Computed values

Compound; Symmetry; Theory; Theoretical band gap E_g [eV]
SiCO4; No. 20; DD-RSH-CAM; 11.30